Simulation summary

compound  symmetry  case  theory  remark  highest optical phonon frequency at Γ [cm^-1]
orthorhombic Sn2F3Br  Cmcm, #63  -  DFT-PBEsol  without LO-TO splitting  408
Na2AsPS4  P1  -1% uniaxial strain along [001]  DFT (r2SCAN)  without LO-TO splitting  512
trigonal Na2K3RbAs2  P3m1, #156  -3% [11-20] uniaxial strain, lateral dimensions fixed  hybrid DFT (HSE06)  without LO-TO splitting  177
monoclinic BiSn6Au3Sb2  C2/m, #12  uniaxial strain ∥ [001]: -1.5%  DFT (r2SCAN)  without LO-TO splitting  125